* Sr2NF, film with its surfaces parallel to the (11-20) planes, approximately 8 Å thick, {110} in cubic notation, with hydrogen replacing the outermost fluorine: PBE+D3(BJ) EA 1.18 eV
* Al2CS(11-20) (space group No. 160), t_film = 13.8 Å: DFT (LDA) EA 4.17 eV
* NiWO4 (space group P2/c), (001) surface, 9.8 Å film: DFT-r2SCAN (remark: not the ground state) EA 5.26 eV
* Ga5As4Sb(11-20) (space group No. 160), t_film = 4.1 Å: DFT-PBE EA 3.79 eV
* β-AlGaO3(100), t_film = 6.0 Å: DFT (LDA) EA 4.56 eV
* Ga3In2As5(11-20) (space group No. 160), t_film = 6.2 Å: DFT-PBEsol EA 4.71 eV
* rock-salt NaCl (space group Fm-3m), (110) surface, 4.0 Å film: PBE+D3 EA 2.06 eV [observed: NaCl (Fm-3m): electron affinity = 0.5 eV (single crystal, from Ag vacuum threshold minus Ag contact barrier, internal photoemission threshold)]
* AlBa2Sb(010) (space group No. 38), t_film = 5.2 Å: DFT-PBE EA 2.29 eV